Relaxed structures from a DFT study of these cases:
- an O vacancy with added N near the interface of amorphous ZrO2 on amorphous Al2O3
- an O vacancy near the interface of amorphous ZrO2 on amorphous Al2O3

They can include metastable forms and reference structures, such as a clean host or a free molecule. Learned potentials proposed many of the starting structures, and made any amorphous part.

A periodic cell (Al52NO157Zr40, charge -1), relaxed in r2SCAN:
250
Lattice="11 0 0 0 11 0 0 0 23.5601" pbc="T T T"
O 0.701 4.507 0.134
Al 3.275 7.132 0.071
Zr 0.017 6.557 0.16
Zr 4.62 2.256 0.425
Zr 1.109 9.464 0.383
O 9.602 3.092 0.515
O 3.718 5.405 0.538
O 7.086 7.245 0.516
O 2.305 0.15 0.566
Zr 8.122 1.784 0.821
Zr 4.479 9.979 1.029
O 10.096 8.284 1.054
Zr 8.035 8.912 1.078
O 1.673 7.546 1.244
O 4.379 7.767 1.397
O 8.602 10.93 1.403
O 7.432 4.97 1.603
O 0.848 1.94 1.662
O 6.306 9.817 1.76
Zr 5.342 5.784 1.875
O 4.331 1.073 1.987
O 4.996 3.666 1.993
O 10.224 5.861 2.109
Zr 10.998 3.809 2.167
O 0.77 9.793 2.393
O 6.946 1.607 2.564
O 3.333 9.869 2.687
Zr 2.085 0.595 2.767
O 1.608 4.317 3.079
Zr 10.64 8.029 3.067
O 8.488 8.935 3.123
Zr 2.969 7.925 3.229
Zr 8.263 5.322 3.426
O 3.933 6.136 3.362
O 6.633 6.695 3.368
Zr 7.398 10.784 3.467
Zr 5.18 2.384 3.593
O 9.484 3.586 3.574
O 1.259 7.039 3.875
O 3.3 1.585 4.119
O 9.071 0.709 4.198
O 6.927 3.899 4.222
O 9.379 6.94 4.393
O 0.98 0.735 4.466
O 6.05 9.553 4.463
Zr 2.646 5.017 4.626
O 4.39 3.916 4.682
Zr 7.445 7.942 4.877
Zr 8.353 2.481 5.032
O 10.907 8.942 4.962
O 6.498 1.393 5.095
O 3.424 8.412 5.116
Zr 10.41 10.813 5.532
O 1.82 3.402 5.644
O 7.507 5.958 5.687
O 8.476 9.638 5.657
Zr 2.337 1.406 5.985
Zr 5.782 4.774 5.99
Zr 10.855 7.142 6.096
O 1.561 5.94 6.161
Zr 4.753 9.435 6.163
O 4.151 0.411 6.287
O 10.039 1.948 6.275
O 10.162 5.158 6.289
O 4.119 5.912 6.446
O 7.716 3.431 6.72
O 6.489 8.294 6.663
O 1.298 10.848 6.773
O 4.861 3.244 7.172
Zr 0.723 4.117 7.215
Zr 5.742 1.401 7.459
Zr 8.473 5.223 7.548
O 1.06 8.097 7.461
O 7.779 0.796 7.624
O 9.347 7.312 7.649
Zr 7.808 9.682 7.589
O 9.927 10.452 7.585
Zr 2.817 6.909 7.748
O 1.567 2.307 7.906
O 5.824 10.345 7.934
O 6.411 5.294 7.961
O 3.737 8.759 7.953
Zr 9.543 1.612 8.256
O 9.996 3.728 8.431
O 1.508 5.42 8.523
Zr 0.759 9.876 8.474
O 3.989 0.989 8.887
Zr 5.073 4.213 9.027
O 6.169 2.409 9.218
O 4.096 6.048 9.396
O 0.004 0.746 9.52
O 8.394 9.29 9.499
O 8.588 5.578 9.579
Zr 4.317 10.016 9.571
Zr 2.259 1.779 9.787
O 3.215 3.625 9.752
O 2.197 10.433 9.843
Zr 9.463 7.446 9.93
O 8.913 2.172 10.117
O 2.259 7.449 10.105
O 0.03 8.738 10.056
O 5.8 8.543 10.165
Zr 2.129 5.358 10.528
Zr 9.611 4.045 10.628
O 0.804 3.72 10.665
O 5.827 10.98 10.702
O 5.644 4.066 11.049
Zr 5.631 1.912 11.125
O 10.647 6.083 11.106
Zr 4.471 7.199 11.109
Zr 7.264 9.611 11.191
Zr 10.193 0.822 11.461
O 3.713 1.628 11.471
O 3.66 9.082 11.473
O 8.48 7.873 11.622
Zr 1.567 8.904 11.563
O 1.294 1.44 11.76
O 8.224 0.344 11.947
O 8.271 4.468 12.17
N 3.24 5.936 12.154
O 6.226 6.576 12.21
O 10.159 2.692 12.266
Al 6.544 4.847 12.286
O 10.97 10.105 12.307
Al 0.864 3.172 12.38
Al 2.739 1.23 12.921
Al 10.761 6.287 12.886
O 6.487 2.129 12.952
O 1.093 7.484 13.039
Al 7.568 7.368 13.14
O 6.965 9.114 13.184
O 0.59 4.758 13.256
O 2.12 10.492 13.425
Al 8.131 1.349 13.52
O 2.196 2.898 13.563
O 9.098 6.341 13.715
O 4.26 0.654 13.832
Al 2.78 6.601 13.807
O 9.822 0.733 13.886
O 6.628 4.633 14.054
Al 8.417 4.563 14.142
Al 0.333 10.674 14.068
O 3.537 8.213 14.213
Al 5.636 1.544 14.413
Al 3.58 10.031 14.445
O 8.661 2.832 14.471
O 7.04 0.479 14.732
O 4.398 5.889 14.718
Al 1.513 4.089 14.844
O 6.776 7.336 14.93
Al 6.863 9.708 14.851
O 0.853 1.193 15.107
Al 10.228 2.117 15.111
O 1.948 5.83 15.248
Al 4.911 7.557 15.22
Al 5.417 4.63 15.318
O 10.822 9.638 15.408
O 10.837 3.814 15.54
O 5.199 9.516 15.473
O 5.231 2.83 15.574
O 8.235 9.183 15.839
O 8.429 5.208 15.981
O 3.072 10.809 15.969
Al 8.203 7.312 16.092
Al 2.192 1.342 16.235
O 2.397 3.197 16.176
O 9.977 7.078 16.401
O 9.637 1.22 16.522
Al 9.332 10.421 16.544
Al 10.241 5.183 16.62
Al 0.057 8.451 16.689
O 4.318 7.384 16.888
Al 2.26 6.247 16.986
O 5.854 4.889 17.079
Al 4.359 10.308 17.179
Al 5.498 2.422 17.342
O 1.626 7.916 17.338
O 5.287 0.751 17.467
Al 7.641 4.657 17.515
O 0.716 5.501 17.547
O 7.245 2.849 17.553
O 7.356 7.165 17.686
Al 8.505 1.653 17.764
O 10.347 9.69 17.824
O 8.024 10.973 17.822
O 2.465 1.549 17.947
Al 2.516 3.391 17.967
Al 5.617 7.638 18.022
O 9.574 4.372 18.123
O 3.184 5.181 18.082
O 5.546 9.36 18.224
O 2.978 10.071 18.393
O 4.39 3.167 18.601
Al 4.894 4.987 18.643
Al 2.139 8.653 18.869
Al 6.904 10.23 18.915
O 1.145 3.543 19.146
Al 0.133 5.049 19.222
O 9.124 2.056 19.336
O 7.602 5.115 19.258
Al 2.67 0.502 19.446
O 5.309 6.588 19.375
Al 10.683 10.369 19.428
Al 8.004 6.95 19.462
O 0.841 0.626 19.745
O 9.736 6.844 19.659
O 7.666 8.834 19.715
Al 8.799 3.837 19.783
O 0.685 8.982 19.841
O 1.122 6.237 20.161
O 3.05 7.914 20.157
O 6.688 0.421 20.282
Al 0.974 2.299 20.393
O 2.726 1.991 20.483
O 5.33 4.434 20.459
Al 3.957 3.207 20.573
Al 0.007 7.548 20.599
O 9.437 10.779 20.58
Al 8.248 1.277 20.723
O 10.236 4.245 20.747
O 3.737 10.63 20.757
Al 2.688 6.305 20.997
O 7.814 3.041 21.057
Al 5.704 6.078 21.188
O 7.259 6.944 21.186
O 2.964 4.521 21.335
Al 5.258 0.287 21.445
Al 7.234 8.68 21.421
Al 3.95 8.876 21.381
O 5.048 2.219 21.587
O 5.649 9.358 21.705
Al 6.355 3.462 21.848
O 4.308 6.949 21.939
O 0.415 2.404 22.096
O 0.039 8.066 22.3
Al 9.499 10.62 22.334
O 8.437 1.006 22.49
Al 10.317 3.851 22.555
O 6.352 5.068 22.611
O 1.931 6.348 22.643
O 8.383 9.283 22.606
O 9.385 5.498 22.948
O 3.093 8.926 23.03
Al 2.463 4.544 23.106
O 0.037 10.955 23.077
O 5.092 0.356 23.222
O 2.736 2.773 23.429
Al 1.246 1.53 23.49
O 6.566 2.699 23.5
Al 7.723 5.698 23.535

A periodic cell (Al52NO157Zr40, net moment 1 μB), relaxed in r2SCAN:
250
Lattice="11 0 0 0 11 0 0 0 23.5601" pbc="T T T"
O 0.692 4.499 0.13
Al 3.271 7.125 0.083
Zr 0.012 6.55 0.156
Zr 4.612 2.235 0.41
Zr 1.103 9.455 0.37
O 9.595 3.085 0.51
O 3.717 5.398 0.546
O 7.061 7.236 0.512
O 2.304 0.137 0.568
Zr 8.118 1.772 0.812
O 10.079 8.274 1.045
Zr 4.471 9.969 1.046
Zr 8.022 8.901 1.067
O 1.651 7.547 1.269
O 4.368 7.76 1.415
O 8.592 10.917 1.407
O 7.437 4.968 1.582
O 0.837 1.924 1.655
O 6.3 9.805 1.77
Zr 5.356 5.771 1.856
O 4.331 1.048 1.982
O 4.999 3.644 1.987
Zr 0 3.789 2.144
O 10.213 5.848 2.107
O 0.745 9.812 2.379
O 6.958 1.589 2.576
O 3.325 9.848 2.727
Zr 2.076 0.58 2.758
O 1.626 4.3 3.044
Zr 10.651 8.047 3.045
O 8.493 8.928 3.117
Zr 2.99 7.905 3.269
Zr 8.299 5.333 3.385
O 3.951 6.116 3.361
O 6.653 6.689 3.363
Zr 7.426 10.766 3.464
Zr 5.188 2.348 3.569
O 9.501 3.586 3.565
O 1.259 7.062 3.89
O 3.304 1.564 4.112
O 9.09 0.721 4.184
O 6.956 3.901 4.195
O 9.4 6.951 4.384
O 0.987 0.733 4.468
O 6.044 9.543 4.459
Zr 2.68 4.954 4.581
O 4.419 3.869 4.676
Zr 7.462 7.931 4.87
Zr 8.373 2.487 5.012
O 10.91 8.955 4.958
O 6.508 1.409 5.125
O 3.439 8.328 5.211
Zr 10.419 10.822 5.52
O 1.821 3.377 5.637
O 8.468 9.671 5.638
O 7.537 5.963 5.679
Zr 5.855 4.717 5.945
Zr 2.354 1.394 5.976
O 1.597 5.904 6.107
Zr 10.898 7.143 6.059
Zr 4.793 9.448 6.157
O 4.173 0.414 6.291
O 10.048 1.963 6.27
O 10.189 5.164 6.275
O 4.174 5.873 6.369
O 7.707 3.451 6.697
O 6.517 8.3 6.667
O 1.323 10.846 6.778
O 4.877 3.255 7.172
Zr 0.737 4.123 7.192
Zr 5.784 1.425 7.437
O 1.118 8.083 7.431
Zr 8.499 5.249 7.532
O 7.812 0.807 7.646
Zr 2.92 6.901 7.555
O 9.385 7.324 7.637
Zr 7.837 9.689 7.583
O 9.95 10.448 7.574
O 1.555 2.317 7.915
O 6.431 5.317 7.936
O 5.846 10.361 7.918
O 3.767 8.737 7.981
Zr 9.586 1.615 8.254
O 10.01 3.75 8.423
O 1.539 5.497 8.487
Zr 0.77 9.854 8.457
O 4.016 1.022 8.889
Zr 5.109 4.248 8.997
O 6.197 2.453 9.211
O 4.066 6.104 9.336
O 0.025 0.73 9.528
O 8.44 9.306 9.503
Zr 4.342 10.067 9.542
O 8.588 5.6 9.563
O 3.235 3.625 9.713
Zr 2.242 1.752 9.781
O 2.216 10.44 9.814
Zr 9.488 7.449 9.931
O 8.942 2.17 10.109
O 5.825 8.536 10.147
O 0.12 8.681 10.059
Zr 2.141 5.27 10.42
O 2.29 7.336 10.529
O 0.827 3.696 10.641
Zr 9.589 4.064 10.624
O 5.855 10.995 10.684
O 5.582 4.095 11.049
Zr 4.481 7.283 11.049
Zr 5.608 1.929 11.097
O 10.627 6.055 11.112
Zr 7.298 9.632 11.189
O 3.705 9.153 11.439
Zr 10.186 0.849 11.466
O 3.692 1.629 11.457
O 8.471 7.866 11.607
Zr 1.58 8.963 11.64
O 1.281 1.438 11.774
O 8.223 0.359 11.944
O 8.232 4.469 12.136
N 3.256 5.889 12.206
O 6.18 6.59 12.195
O 10.159 2.731 12.257
Al 6.515 4.858 12.275
O 10.937 10.104 12.313
Al 0.866 3.185 12.383
Al 2.731 1.241 12.924
O 6.46 2.133 12.927
Al 10.765 6.282 12.888
Al 7.551 7.368 13.126
O 1.102 7.478 13.093
O 6.97 9.12 13.169
O 0.605 4.763 13.261
O 2.108 10.478 13.409
Al 8.111 1.364 13.513
O 2.208 2.914 13.554
O 9.086 6.33 13.693
O 4.237 0.662 13.832
O 9.814 0.76 13.865
Al 2.721 6.63 13.853
O 6.607 4.647 14.039
Al 8.394 4.575 14.14
Al 0.308 10.687 14.073
O 3.527 8.223 14.186
Al 5.617 1.554 14.402
Al 3.576 10.037 14.447
O 8.642 2.845 14.456
O 7.024 0.489 14.714
O 4.371 5.89 14.676
Al 6.854 9.718 14.838
Al 1.506 4.085 14.856
O 6.765 7.331 14.908
O 0.846 1.201 15.091
Al 10.21 2.129 15.107
Al 4.905 7.561 15.196
Al 5.395 4.639 15.308
O 1.931 5.825 15.277
O 5.186 9.517 15.446
O 10.803 9.646 15.405
O 10.823 3.817 15.537
O 5.213 2.843 15.555
O 8.216 9.184 15.83
O 8.41 5.213 15.97
O 3.045 10.795 15.966
Al 8.189 7.312 16.085
Al 2.175 1.335 16.238
O 2.383 3.19 16.181
O 9.965 7.08 16.386
O 9.614 1.218 16.506
Al 9.311 10.418 16.547
Al 10.221 5.183 16.621
Al 0.043 8.453 16.685
O 4.323 7.38 16.863
Al 2.225 6.24 17.012
O 5.833 4.891 17.068
Al 4.342 10.307 17.178
Al 5.478 2.428 17.325
O 1.614 7.917 17.34
O 5.262 0.757 17.425
O 7.225 2.849 17.538
Al 7.623 4.657 17.507
O 0.684 5.504 17.562
O 7.347 7.158 17.677
Al 8.483 1.652 17.753
O 10.33 9.687 17.821
O 8.006 10.969 17.817
O 2.446 1.539 17.949
Al 2.503 3.381 17.974
Al 5.609 7.634 18.011
O 9.544 4.362 18.111
O 3.165 5.181 18.091
O 5.539 9.36 18.209
O 2.97 10.066 18.396
O 4.374 3.164 18.593
Al 4.879 4.984 18.64
Al 2.126 8.651 18.874
Al 6.899 10.215 18.915
O 1.127 3.539 19.145
Al 0.109 5.046 19.234
O 9.103 2.046 19.327
O 7.579 5.107 19.253
O 5.299 6.587 19.37
Al 10.669 10.364 19.424
Al 2.655 0.494 19.452
Al 7.992 6.936 19.459
O 0.827 0.619 19.749
O 9.725 6.825 19.659
O 7.655 8.817 19.711
Al 8.776 3.825 19.774
O 0.667 8.974 19.837
O 1.104 6.224 20.179
O 3.032 7.906 20.162
O 6.673 0.41 20.278
Al 0.96 2.294 20.389
O 2.713 1.988 20.479
O 5.314 4.427 20.455
Al 3.943 3.202 20.576
Al 10.992 7.541 20.599
O 9.419 10.768 20.572
Al 8.233 1.267 20.718
O 10.213 4.231 20.74
O 3.717 10.62 20.765
Al 2.673 6.299 21.006
O 7.798 3.03 21.055
Al 5.689 6.071 21.183
O 7.252 6.929 21.192
O 2.953 4.515 21.345
Al 5.246 0.269 21.443
Al 7.223 8.668 21.417
Al 3.938 8.864 21.384
O 5.03 2.211 21.595
O 5.639 9.346 21.695
Al 6.342 3.452 21.846
O 4.297 6.943 21.942
O 0.406 2.398 22.094
O 0.038 8.063 22.3
Al 9.494 10.609 22.325
O 8.431 0.995 22.487
Al 10.307 3.843 22.545
O 6.333 5.057 22.61
O 8.373 9.273 22.602
O 1.926 6.344 22.66
O 9.382 5.496 22.939
O 3.088 8.915 23.042
Al 2.459 4.536 23.112
O 0.034 10.948 23.067
O 5.086 0.333 23.223
O 2.727 2.763 23.433
Al 1.238 1.517 23.481
O 6.559 2.685 23.5
Al 7.715 5.7 23.507

A periodic cell (Al52NO157Zr40, charge +1), relaxed in r2SCAN:
250
Lattice="11 0 0 0 11 0 0 0 23.5601" pbc="T T T"
O 0.689 4.499 0.135
Al 3.272 7.125 0.083
Zr 0.008 6.549 0.159
Zr 4.611 2.239 0.418
Zr 1.105 9.454 0.37
O 9.594 3.088 0.516
O 7.055 7.242 0.513
O 2.305 0.14 0.571
O 3.712 5.4 0.556
Zr 8.118 1.777 0.826
O 10.078 8.28 1.04
Zr 4.469 9.972 1.041
Zr 8.017 8.902 1.065
O 1.648 7.542 1.28
O 4.362 7.765 1.415
O 8.582 10.925 1.439
O 7.429 4.974 1.577
O 0.834 1.927 1.658
O 6.299 9.809 1.761
Zr 5.34 5.781 1.865
O 4.334 1.061 1.991
O 4.992 3.661 1.995
Zr 10.988 3.789 2.146
O 10.202 5.856 2.108
O 0.755 9.794 2.389
O 6.954 1.611 2.602
O 3.326 9.859 2.715
Zr 2.079 0.586 2.752
O 1.613 4.322 3.037
Zr 10.626 8.048 3.039
O 8.489 8.923 3.112
Zr 2.946 7.918 3.234
Zr 8.279 5.33 3.372
O 3.924 6.14 3.37
O 6.635 6.69 3.368
Zr 7.417 10.77 3.446
Zr 5.173 2.384 3.58
O 9.477 3.588 3.559
O 1.222 7.045 3.918
O 3.288 1.595 4.104
O 9.061 0.741 4.204
O 6.931 3.927 4.214
O 9.367 6.945 4.388
O 6.035 9.556 4.438
O 0.974 0.74 4.455
Zr 2.636 4.994 4.579
O 4.384 3.913 4.693
Zr 7.435 7.936 4.862
Zr 8.336 2.511 5.018
O 10.88 8.961 4.95
O 6.465 1.444 5.154
O 3.405 8.376 5.152
Zr 10.404 10.831 5.491
O 1.776 3.385 5.6
O 8.447 9.669 5.624
O 7.474 5.99 5.728
Zr 2.34 1.419 5.958
Zr 5.782 4.768 5.983
Zr 10.87 7.121 6.021
O 1.56 5.898 6.142
Zr 4.753 9.455 6.11
O 10.123 5.15 6.249
O 4.156 0.428 6.268
O 10.047 2.009 6.269
O 4.123 5.914 6.486
O 7.654 3.451 6.715
O 6.478 8.325 6.654
O 1.305 10.868 6.76
Zr 0.663 4.096 7.135
O 4.822 3.251 7.184
Zr 5.765 1.437 7.379
O 1.071 8.104 7.388
Zr 8.444 5.244 7.531
O 7.788 0.813 7.594
O 9.355 7.314 7.641
Zr 7.796 9.701 7.554
O 9.921 10.459 7.555
Zr 2.826 6.952 7.669
O 1.542 2.338 7.897
O 3.745 8.772 7.928
O 5.815 10.385 7.922
O 6.381 5.293 7.994
Zr 9.552 1.607 8.23
O 9.968 3.728 8.421
Zr 0.729 9.862 8.397
O 1.372 5.5 8.491
O 3.94 1.013 8.861
Zr 5.062 4.2 9.022
O 6.151 2.419 9.227
O 0.024 0.744 9.505
O 4.051 6.012 9.483
O 8.375 9.292 9.48
Zr 4.314 10.077 9.491
O 8.565 5.58 9.562
O 3.142 3.666 9.742
Zr 2.219 1.787 9.764
O 2.179 10.41 9.818
Zr 9.447 7.441 9.871
O 0.033 8.73 10.009
O 8.893 2.124 10.091
O 2.33 7.51 10.077
O 5.757 8.48 10.124
Zr 2.031 5.348 10.345
Zr 9.569 4.008 10.576
O 0.784 3.708 10.657
O 5.826 10.951 10.681
O 10.661 6.049 11.036
Zr 4.465 7.312 11.047
Zr 5.633 1.894 11.122
O 5.521 4.059 11.107
Zr 7.283 9.619 11.182
Zr 10.2 0.788 11.439
O 3.702 1.63 11.434
Zr 1.625 9.04 11.424
O 3.705 9.157 11.461
O 8.403 7.818 11.56
O 1.283 1.422 11.768
O 8.243 0.303 11.943
O 8.249 4.477 12.117
O 10.124 2.66 12.204
O 6.102 6.56 12.223
Al 6.529 4.828 12.272
N 2.626 6.249 12.329
O 10.998 10.032 12.313
Al 0.831 3.152 12.377
O 1.381 7.225 12.731
Al 10.754 6.17 12.8
Al 2.76 1.248 12.913
O 6.527 2.135 12.927
Al 7.543 7.348 13.115
O 6.973 9.103 13.165
O 0.477 4.674 13.318
O 2.159 10.494 13.403
Al 8.178 1.371 13.497
O 2.209 2.928 13.531
O 9.131 6.338 13.653
O 4.288 0.683 13.819
O 9.869 0.736 13.855
O 6.659 4.644 14.037
Al 8.445 4.572 14.131
Al 2.938 6.576 14.087
Al 0.371 10.673 14.069
O 3.563 8.225 14.282
Al 5.675 1.56 14.407
O 8.714 2.846 14.443
Al 3.62 10.055 14.446
O 7.092 0.505 14.707
O 4.474 5.899 14.693
Al 6.919 9.745 14.824
Al 1.504 4.043 14.875
O 6.828 7.311 14.907
O 0.886 1.193 15.103
Al 10.251 2.105 15.13
Al 5.016 7.623 15.248
Al 5.484 4.633 15.336
O 1.949 5.795 15.324
O 5.262 9.535 15.438
O 10.883 9.603 15.382
O 5.268 2.85 15.555
O 10.863 3.774 15.616
O 8.265 9.183 15.818
O 8.443 5.208 15.964
O 3.099 10.798 15.967
Al 8.236 7.312 16.097
Al 2.217 1.326 16.249
O 2.433 3.18 16.184
O 10.008 7.07 16.379
O 9.633 1.201 16.513
Al 10.234 5.162 16.641
Al 9.331 10.412 16.567
Al 0.082 8.446 16.692
O 4.418 7.392 16.88
O 5.873 4.893 17.086
Al 2.196 6.21 17.075
Al 4.377 10.316 17.199
Al 5.508 2.435 17.335
O 5.295 0.766 17.413
O 1.651 7.903 17.352
O 7.256 2.847 17.543
Al 7.664 4.654 17.526
O 0.674 5.499 17.6
O 7.398 7.159 17.689
Al 8.508 1.647 17.768
O 10.368 9.684 17.815
O 8.038 10.959 17.835
O 2.467 1.531 17.959
Al 2.531 3.366 17.99
O 9.538 4.354 18.121
O 3.187 5.181 18.11
Al 5.669 7.652 18.05
O 5.572 9.378 18.23
O 2.994 10.066 18.399
O 4.396 3.166 18.592
Al 4.908 4.99 18.656
Al 2.154 8.653 18.884
Al 6.935 10.214 18.945
O 1.141 3.536 19.15
O 9.118 2.044 19.344
Al 0.116 5.041 19.27
O 7.592 5.104 19.274
O 5.336 6.593 19.39
Al 10.689 10.361 19.43
Al 2.672 0.49 19.464
Al 8.017 6.923 19.488
O 9.749 6.814 19.674
O 7.667 8.8 19.732
O 0.845 0.615 19.756
Al 8.782 3.82 19.792
O 0.688 8.971 19.837
O 1.126 6.225 20.187
O 3.055 7.901 20.167
O 6.691 0.41 20.293
Al 0.974 2.291 20.396
O 2.728 1.989 20.483
O 5.322 4.429 20.46
Al 3.954 3.206 20.589
Al 0.015 7.543 20.608
O 9.433 10.762 20.574
Al 8.248 1.268 20.736
O 10.222 4.233 20.75
O 3.731 10.619 20.77
Al 2.689 6.297 21.018
O 7.812 3.028 21.075
Al 5.7 6.069 21.199
O 7.273 6.918 21.224
O 2.963 4.515 21.357
Al 7.23 8.658 21.438
Al 3.95 8.864 21.393
Al 5.257 0.272 21.452
O 5.042 2.211 21.599
O 5.648 9.345 21.711
Al 6.35 3.448 21.86
O 4.306 6.942 21.955
O 0.408 2.398 22.096
O 0.05 8.072 22.306
Al 9.507 10.605 22.326
O 8.445 0.99 22.503
Al 10.309 3.841 22.553
O 6.327 5.051 22.621
O 8.383 9.276 22.609
O 1.927 6.345 22.666
O 9.381 5.498 22.942
O 3.085 8.915 23.043
Al 2.457 4.536 23.122
O 0.039 10.95 23.077
O 5.083 0.34 23.228
O 2.727 2.763 23.439
Al 1.239 1.519 23.485
O 6.561 2.682 23.513
Al 7.71 5.709 23.502
